Calculated properties

At the r2SCAN+rVV10 level, a (132) slab of In5AsP4 [No. 82] shows a surface energy σ of 0.82 J/m².

At the r2SCAN+rVV10 level, a (001) slab of stannite-type Cu2ZnGeTe4 shows a surface energy σ of 0.52 J/m².